First-principles data

thallium pyrovanadate (No. 164) | DFT-HSE06 | computed least direct gap: 3.29 eV | computed band gap with spin-orbit coupling: 3.02 eV
ZnBeS2 (No. 92) | DFT-r2SCAN | shear modulus: 34 GPa | Young's modulus: 89 GPa